## Zn-site Al near the a-Al2O3/a-InGaZn4O7 interface, z = 1.5 Å into a-InGaZn4O7 (z = 0 at interface 2), bonding neighbors: 4 O
HSE06 results
remark: one site in one model; shallow levels aren't counted
most stable charge state over the full EF range of the a-InGaZn4O7 bandgap: 1 e

## O-site N near the a-HfO2/a-InGaZn4O7 interface, z = 5.5 Å into a-HfO2 (z = 0 at interface 2), bonding neighbors: 4 Hf
r2SCAN results
remark: one site in one model; shallow levels aren't counted; includes a wider rearrangement of the stack; a more oxidized form may be more stable
most stable charge state over the full EF range of the a-InGaZn4O7 bandgap: 5 e